We ran r2SCAN on Sr5Nb14O28 in P-6 and found that its bulk modulus is 100 GPa.